Calculated properties

## hexagonal ordered Sn0.5Si0.5C in P63mc, using the PbSiC2 cell parameters
DFT (PBEsol) results
mean distance to the nearest neighbour: 1.993 Å
mean distance from the Sn site to its 4 nearest neighbours: 2.170 Å

## rhombohedral Ge5Si9 in R3m
Tersoff (force field) results
elastic constant C44: 49.43 GPa
Poisson's ratio (Hill average): 0.245
Vickers hardness (empirical estimate): 8.313 GPa
longitudinal speed of sound in a polycrystal: 6.827 km/s
transverse speed of sound in a polycrystal: 3.969 km/s
elastic Debye temperature: 475.9 K

## orthorhombic Mo3VS2Te6 in Pmm2, (010)-plane biaxial strain: -3%
rev-vdW-DF2 results
volume: 22.9 Å³ per atom

## FeV2P2O10 in P21/c
PBE+U results
net moment: 0.40 μB per atom

## tetragonal Cs2CuAlCl6 in P4/mmm
PET-OMAD-S (machine-learned potential) results
shear modulus (Hill average): 15.94 GPa
Young's modulus (Hill average): 39.29 GPa
elastic constant C11: 62.70 GPa
elastic constant C12: 28.68 GPa
elastic constant C13: 15.17 GPa
elastic constant C33: 20.39 GPa

## orthorhombic AuAg2Sb2 in Aea2
DFT (PBEsol) results
density of states within about 0.2 eV of the Fermi level: 0.308 states/eV per atom

## Sr2HfRuO6 in C2/m
r2SCAN meta-GGA results
lattice constant a: 9.799 Å
lattice constant b: 5.652 Å
lattice constant c: 5.703 Å
density: 7.109 g/cm³
mean distance to the nearest neighbour: 2.111 Å
β of the conventional cell: 125.5 °

## Ga4Se3S in P3m1
GW (G0W0@PBE) results
computed band gap: 1.84 eV